First-principles data

crystal & symmetry & case & theory & remark & result & observed \\
\hline
Pb5SnS5Te & Cm & neutral Pb vacancy (site 1 of 5), 36-atom cell & rVV10 & - & calculated maximum bandgap in the neighbourhood of the Fermi energy 0.863 eV; calculated energy gap between occupied and unoccupied states 0.863 eV & - \\
monoclinic VMg$_3$O$_4$ & P2/c, monoclinic & - & evGW0@r²SCAN & - & calculated maximum bandgap in the neighbourhood of the Fermi energy 3.429 eV; calculated energy gap between occupied and unoccupied states 3.429 eV & - \\
InAuTe$_2$ & - & neutral Te-on-In antisite (TeIn) in a sheet, 32-atom supercell & HSE12 & - & calculated maximum bandgap in the neighbourhood of the Fermi energy 1.272 eV; calculated energy gap between occupied and unoccupied states 1.272 eV; total magnetic moment per cell 1 μB; largest local spin magnetic moment μ$_{spin}$ 0.350 μB & - \\
MgCN2 & R-3m & Bi substituting for Mg, 1 in 8 & DFT (PBEsol) & - & calculated maximum bandgap in the neighbourhood of the Fermi energy 2.504 eV; calculated energy gap between occupied and unoccupied states 0.000 eV & - \\
monoclinic SiO$_2$ & Cc, monoclinic & - & HSE06 hybrid DFT & - & calculated maximum bandgap in the neighbourhood of the Fermi energy 7.423 eV; calculated energy gap between occupied and unoccupied states 7.423 eV & SiO2 (quartz, P3121): band gap 9.0 eV (approximate) \\
cryolite (AlNa$_3$F$_6$) & - & Pb incorporated on the Al sublattice (PbAl), substitution level 1/4 & DD-r²SCANH & doubtful & calculated maximum bandgap in the neighbourhood of the Fermi energy 4.953 eV & - \\
monoclinic SrPO$_3$F & P2$_1$/c, monoclinic & neutral O vacancy (VO) (site 2 of 3), 24-atom supercell & r²SCAN+D4 & - & calculated maximum bandgap in the neighbourhood of the Fermi energy 5.190 eV; calculated energy gap between occupied and unoccupied states 5.190 eV & - \\
BaZnCr2O8 & R-3 & neutral Ba vacancy, 48-atom cell & HSE06 hybrid DFT & - & calculated maximum bandgap in the neighbourhood of the Fermi energy 3.267 eV; calculated energy gap between occupied and unoccupied states 0.017 eV; total magnetic moment per cell 2 μB; largest local spin magnetic moment μ$_{spin}$ 0.173 μB & - \\
RhTeBr & P3m1 & Pd substituting for Rh, 1 in 9 & HSE06 hybrid DFT & - & calculated maximum bandgap in the neighbourhood of the Fermi energy 0.726 eV; calculated energy gap between occupied and unoccupied states 0.000 eV & - \\
cubic PbPdTi & F$\bar{4}$3m, cubic & Al incorporated on the Pb sublattice (AlPb), substitution level 1/8 & DD-r²SCANH & doubtful & calculated maximum bandgap in the neighbourhood of the Fermi energy 0.479 eV; total magnetic moment per cell 0.250 μB; largest local spin magnetic moment μ$_{spin}$ 0.050 μB & - \\
rhombohedral Zn$_5$CdS$_6$ & R3, rhombohedral & neutral interstitial H atom ($\mathrm{H_{i}}$), 24-atom supercell & r²SCAN+rVV10 & - & calculated maximum bandgap in the neighbourhood of the Fermi energy 1.290 eV; calculated energy gap between occupied and unoccupied states 0.669 eV & - \\
orthorhombic HgCd$_3$Se$_4$ & Pmn2$_1$, orthorhombic & - & r²SCAN+rVV10 & - & calculated maximum bandgap in the neighbourhood of the Fermi energy 0.605 eV; calculated energy gap between occupied and unoccupied states 0.605 eV & - \\
hexagonal BaLiAs & P$\bar{6}$m2, hexagonal & Sr incorporated on the Ba sublattice (SrBa), substitution level 1/8 & DFT-LDA & - & calculated maximum bandgap in the neighbourhood of the Fermi energy 0.491 eV; calculated energy gap between occupied and unoccupied states 0.491 eV & - \\
tetragonal Al$_2$Ga$_3$ScN$_6$ & P$\bar{4}$m2, tetragonal & neutral Al vacancy (VAl), 48-atom supercell & BEEF-vdW & - & calculated maximum bandgap in the neighbourhood of the Fermi energy 0.977 eV; calculated energy gap between occupied and unoccupied states 0.590 eV & - \\
cubic TlMgF$_3$ & Pm$\bar{3}$m, cubic & neutral interstitial Tl ($\mathrm{Tl_{i}}$), 40-atom supercell & HSE06 hybrid DFT & - & calculated maximum bandgap in the neighbourhood of the Fermi energy 0.688 eV; calculated energy gap between occupied and unoccupied states 0.000 eV & - \\
monoclinic CuRaB$_2$O$_5$ & C2, monoclinic & Au incorporated on the Cu sublattice (AuCu), substitution level 1/6 & r²SCAN+rVV10 & - & calculated maximum bandgap in the neighbourhood of the Fermi energy 1.343 eV; calculated energy gap between occupied and unoccupied states 1.020 eV & - \\